First-principles data

Crystal  Space group  Case  Functional  Result
YSc$_2$InN$_4$  No. 12  lutetium at the scandium position (site 2 of 3), 1 out of 12  DFT (r2SCAN)  lattice parameter along the a axis 10.40 Å; b-axis lattice constant 4.666 Å; unit-cell edge length c 9.334 Å; mean dopant–neighbour distance over the 6 closest atoms 2.342 Å; change in average atomic volume 0.639 %
Fr3FeF6  Fm-3m  -  DFT (r2SCAN)  lattice parameter along the a axis 9.635 Å
Hg$_2$PCl$_2$  No. 12  aluminum at the mercury position (next to 1 Cl and 1 P), 1 out of 12  DFT (r2SCAN)  lattice parameter along the a axis 8.817 Å; b-axis lattice constant 8.248 Å; unit-cell edge length c 7.584 Å; mean dopant–neighbour distance over the 2 closest atoms 2.150 Å; change in average atomic volume 2.259 %
In$_4$GaAl$_3$P$_8$  No. 8  -  DFT (r2SCAN)  lattice parameter along the a axis 13.92 Å; b-axis lattice constant 8.044 Å; unit-cell edge length c 6.963 Å
Y$_2$Ni$_2$Si  No. 12  -  DFT (r2SCAN)  lattice parameter along the a axis 6.581 Å; b-axis lattice constant 8.472 Å; unit-cell edge length c 4.026 Å; density 6.045 g/cm³; mean NN distance 2.597 Å; mean nearest-neighbour (NN) distance of nickel for a coordination number of 10 2.743 Å
HfRh$_2$Zn  No. 225  -  DFT (r2SCAN)  lattice parameter along the a axis 6.227 Å
NbCuIn2  P4/mmm  -  DFT (r2SCAN)  lattice parameter along the a axis 4.234 Å; unit-cell edge length c 4.012 Å
Ir$_2$Co  -  (110) surface slab, thickness ≈ 9 Å, indexed as {100} in the underlying cubic cell  DFT (PBEsol)  lattice parameter along the a axis 3.767 Å; b-axis lattice constant 10.87 Å; mean NN distance 2.504 Å; distance between the outermost atomic planes 7.392 Å